Computed values

| crystal | space group | functional | lowest optical phonon frequency at Γ (imaginary shown as negative) [cm^-1] |
|---|---|---|---|
| orthorhombic MgPtPdSi | Pmmm, orthorhombic | MACE-MPA-0 (machine-learned potential) | 51.26 |